[r2SCAN meta-GGA] SLAO (I4mm): cell volume per atom = 12.7 Å3/atom
[HSE06+D3] ZrSn2S6 (P-31m), P-31m configuration, 33% heteroatomic pairs: cell volume per atom = 23.5 Å3/atom
[r2SCAN meta-GGA] Cs3H2F (Cmcm): cell volume per atom = 30.2 Å3/atom
[HSE12s] FeCoPd4Ni10 (C2/m): theoretical bandgap energy = 0.00 eV